{"formula": "hydroxylated (101) surface of α-cristobalite SiO2, 4.9 OH nm⁻², all single silanols", "case": "reaction O-ZnMe* + H → O-Zn(CH2)* + H2 (hydrogen abstraction by a radical; following O-H* + ZnMe2 → O-ZnMe* + CH4; the grafted Zn is bonded to one O of the surface), 1.63 nm² cell", "xc": "r2SCAN+rVV10", "ΔE_ZPE of the intrinsic activation barrier (adsorbed state → TS) [eV]": -0.07, "zero-point energy correction to the transition-state energy relative to the separated reactants [eV]": -0.04, "ΔE_ZPE of adsorption, prior to reaction [eV]": 0.03, "ZPE correction to the reaction energy, separated reactants → separated products [eV]": -0.10}